Calculated properties

| crystal | method | remark | result |
|---|---|---|---|
| gas-phase reaction SnMe2 → SnMe + Me | r²SCAN-D4//PBE0-D3(BJ) | spin-orbit coupling is treated only roughly | BDE_298 211.5 kJ/mol |
| gas-phase reaction ScCl2 → ScCl + Cl | ωB97M(2)//PBE0-D3(BJ) | not checked against measurements; a ground state's spin is unsure | BDE_298 493.0 kJ/mol |
| gas-phase reaction InH2(OEt) → InH(OEt) + H | CCSD(T)//PBE0-D3(BJ) | not checked against measurements | BDE_298 293.6 kJ/mol |
| gas-phase reaction TaF4(NMe2) → TaF3(NMe2) + F | ωB97M-V//PBE0-D3(BJ) | - | BDE_298 585.5 kJ/mol; reaction Gibbs free energy at 298 K and 1 bar 543 kJ/mol; reaction Gibbs free energy at 500 K and 1 bar 513 kJ/mol; reaction Gibbs free energy at 700 K and 1 bar 483 kJ/mol |